1. gaseous TiCl3(dmp), name: trichloro(3-dimethylaminopropyl)titanium: ωB97X-D3(BJ) minimum center–ligand bond length r(Ti–Cl) 2.208 Å, longest Ti–Cl distance from the central atom to a ligand 2.236 Å, Ti–C distance (center to ligand) 2.081 Å, Ti–N separation 2.288 Å, narrowest C–Ti–Cl angle 89 degrees, max. bond angle C-Ti-Cl 128 degrees